Within r2SCAN+rVV10, Bi2 K3 Na2 Rb1 (P3m1) is found to have a ΔE_hull of 5 meV/atom, a cohesive energy of 1.89 eV/atom, a density of 3.49 g/cm3 and a formation energy with SOC of -0.511 eV/atom.

Cu1 Ni1 Ti1 (Pnma) was studied in r2SCAN, where its CIE 1976 lightness equals 77, its a* coordinate in CIELAB color space equals -1, its CIE 1976 b* coordinate equals -5 and its CIE 1976 a,b chroma equals 5.

Within r2SCAN+rVV10, C10H18F6N4Si (P21/c) is found to have an atomic volume of 8 Å3/atom.

Y3CoGa (C2/m) was studied in r2SCAN, where its average Bader volume of Y equals 19.8 Å3, its average Bader volume of Co equals 28.9 Å3 and its average Bader volume of Ga equals 33.0 Å3.

Within r2SCAN, Mn2 S4 Sn1 (Cmmm) is found to have an electron effective mass of 0.47 m0.

Within r2SCAN, As1 Pt4 Sb3 Sr2 (P-4m2) is found to have an interband imaginary permittivity ε″ at 0.5 eV of 64, an interband imaginary permittivity ε″ at 0.75 eV of 37, an interband imaginary permittivity ε″ at 1 eV of 27, an interband imaginary permittivity ε″ at 1.25 eV of 26, an interband imaginary permittivity ε″ at 1.5 eV of 21 and an interband imaginary permittivity ε″ at 2 eV of 12.

Within r2SCAN, Mg1 Y5 (C2/m) is found to have a Bader partial charge averaged over Y sites of 0.26 e and a Bader partial charge averaged over Mg sites of -1.30 e.

Within r2SCAN+rVV10, Ag1 Te5 Y6 (C2/m) is found to have a 450 nm reflectance of 22 %, a 550 nm reflectance of 27 %, a 633 nm reflectance of 37 % and a 650 nm reflectance of 38 %.

C5H9NO2 (P212121) was studied in r2SCAN+rVV10, where its electron effective mass equals 5.60 m0.

Within r2SCAN, Al1 Ga8 (P-1) is found to have a plasma frequency of 8.88 eV, an RMS Fermi velocity of 12.8 ×10⁵ m/s, a λ × ρ0 of 8.54 ×10⁻¹⁶ Ω m², a lowest Drude plasma frequency of 8.16 eV, an ωp,max of 9.46 eV and a ρ0λ along the best axis of 7.82 ×10⁻¹⁶ Ω m².

Pt1 Rh9 Ru2 (P4/mmm) was studied in r2SCAN, where its Bader partial charge averaged over Ru sites equals 0.23 e, its Bader partial charge averaged over Rh sites equals -0.01 e and its Bader partial charge averaged over Pt sites equals -0.35 e.

Within r2SCAN, FeCm4OS6 (P63mc) is found to have an electron mass parallel to the c-axis of 1.6 m0.